HfO6Pb2Ti [I4mm, tetragonal] was studied in DFT-HSE06, where its average volume per atom equals 13.4 Å³/atom.
hafnium carbodiimide (Hf(CN2)2) [Pn-3m, cubic] was studied in r2SCAN+rVV10, where its average volume per atom equals 29.3 Å³/atom.
Within DFT-PBEsol, H6LiMg2Na [R3, rhombohedral] is found to have an average volume per atom of 10.3 Å³/atom.
Within DFT-r2SCAN, skutterudite CeP12Ru4 (without spin polarization) is found to have an average volume per atom of 15.4 Å³/atom.
Within r2SCAN+D4, MoS6W2 [Cm, monoclinic] is found to have an average volume per atom of 18.2 Å³/atom.
Sr3SiI2 [Immm] was studied in r2SCAN+rVV10, where its average volume per atom equals 37.3 Å³/atom.
AlB2LuO6 [R-3, rhombohedral] was studied in DFT-r2SCAN, where its average volume per atom equals 9.5 Å³/atom.
ordered Hg0.5Cd0.5 [P4/mmm, tetragonal] was studied in DFT-r2SCAN, where its average volume per atom equals 23.1 Å³/atom.